First-principles data

- ZB GaAs, Si–vacancy complex (Si(As)–V(Ga)), charge -1, spin 1/2, about Cs symmetry, nucleus: As with 3 Ga at 2.46 Å, with the most spin: r²SCAN on HSE06 geometries (remark: this charge is never the stable one) quadrupole coupling constant e²qQ/h of ⁷⁵As 110 MHz, net spin within the atom's Voronoi cell 0.548 electrons